Calculated properties

r2SCAN meta-GGA gives α-diplatinum silicide (calculated at 600 K) a median free path ℓ of the phonons that carry heat of 13 nm, a median v<sub>g</sub> of heat-carrying phonons of 2.1 km s⁻¹ and a median τ<sub>ph</sub> (heat carriers) of 5.5 ps.
r2SCAN meta-GGA gives cubic spinel germanium(IV) nitride (calculated at 600 K) a median free path ℓ of the phonons that carry heat of 95 nm, a median v<sub>g</sub> of heat-carrying phonons of 5.1 km s⁻¹ and a median τ<sub>ph</sub> (heat carriers) of 17 ps.
r2SCAN meta-GGA predicts that Ti<sub>2</sub>PdBa<sub>4</sub>O<sub>10</sub> (Cmce) (calculated at 600 K) has a median free path ℓ of the phonons that carry heat of 3.3 nm, a median v<sub>g</sub> of heat-carrying phonons of 2.4 km s⁻¹ and a median τ<sub>ph</sub> (heat carriers) of 1.8 ps.
r2SCAN meta-GGA gives scheelite-type yttrium orthovanadate (calculated at 600 K) a median free path ℓ of the phonons that carry heat of 11 nm, a median v<sub>g</sub> of heat-carrying phonons of 3.4 km s⁻¹ and a median τ<sub>ph</sub> (heat carriers) of 2.6 ps.
r2SCAN meta-GGA predicts that Ga<sub>2</sub>CaP<sub>2</sub> (P6<sub>3</sub>/mmc) (calculated at 600 K) has a median free path ℓ of the phonons that carry heat of 21 nm, a median v<sub>g</sub> of heat-carrying phonons of 3.0 km s⁻¹ and a median τ<sub>ph</sub> (heat carriers) of 7.2 ps.
r2SCAN meta-GGA predicts that magnesium orthotellurate (R-3) (calculated at 300 K) has a median free path ℓ of the phonons that carry heat of 44 nm, a median v<sub>g</sub> of heat-carrying phonons of 4.1 km s⁻¹ and a median τ<sub>ph</sub> (heat carriers) of 9.9 ps.
r2SCAN meta-GGA gives Al<sub>6</sub>Sr<sub>4</sub>O<sub>12</sub>Te sodalite (calculated at 300 K) a median free path ℓ of the phonons that carry heat of 2.8 nm, a median v<sub>g</sub> of heat-carrying phonons of 2.5 km s⁻¹ and a median τ<sub>ph</sub> (heat carriers) of 0.94 ps.
r2SCAN+rVV10 predicts that protactinium oxytribromide (C2/m) (calculated at 300 K) has a median free path ℓ of the phonons that carry heat of 3.7 nm, a median v<sub>g</sub> of heat-carrying phonons of 1.9 km s⁻¹ and a median τ<sub>ph</sub> (heat carriers) of 2.0 ps.